When La$_3$Co$_2$Ni$_4$ (C2/m) is calculated with r²SCAN, the resistivity times mean free path along worst axis is 101 ×10⁻¹⁶ Ω m².
When ordered Mg$_{2.5}$Zn$_{0.5}$In$_2$ (P4/mmm) is calculated with r²SCAN, the resistivity times mean free path along worst axis is 10.4 ×10⁻¹⁶ Ω m².
We ran r²SCAN on HfNb2Si2 (P4/mbm) and found that its resistivity times mean free path along worst axis is 40.5 ×10⁻¹⁶ Ω m².
We ran r²SCAN on Sc$_6$Co$_5$Al (Immm) and found that its resistivity times mean free path along worst axis is 33.3 ×10⁻¹⁶ Ω m² and its spin polarisation of current is 72 %.